Simulation summary

trigonal W₂TiMoS₈ (P3m1), (0001) plane strained biaxially by +1.6%, remaining dimensions unchanged
functional: r2SCAN+rVV10
calculated band gap: 0.00 eV